When a trigonal PtCs<sub>2</sub>C<sub>2</sub>(10-10) slab (P-3m1, no. 164) is calculated with the study of adsorption in HSE06+D4 (starting from r²SCAN's structures), the HSE06+D4 adsorption energy of hydrogen is 0.44 eV. When a trigonal HfScN(0001) slab (P3m1, no. 156) is calculated with the study of adsorption in HSE06+D4 (starting from r²SCAN's structures) (remark: on one of two sides that nearly tie), the HSE06+D4 adsorption energy of hydrogen is -1.65 eV.